With r²SCAN, we obtain for O vacancy decorated with 2 F atoms near the amorphous Al2O3/amorphous InGaZnO4 interface (1.6 Å into the amorphous InGaZnO4 from interface 2) (remark: one site in one model; includes a wider rearrangement of the stack; a lower structure may be missing; not checked against measurements) a binding energy (positive if bound) relative to 2 separate atoms of interstitial F 6.3 Å into the amorphous InGaZnO4 (Fermi level at the VBM of amorphous InGaZnO4) of -0.33 eV, a binding energy (positive if bound) relative to 2 separate atoms of interstitial F 6.3 Å into the amorphous InGaZnO4 (Fermi level at mid-gap of amorphous InGaZnO4) of 1.22 eV and a binding energy (positive if bound) relative to 2 separate atoms of interstitial F 6.3 Å into the amorphous InGaZnO4 (Fermi level at the CBM of amorphous InGaZnO4) of 1.22 eV.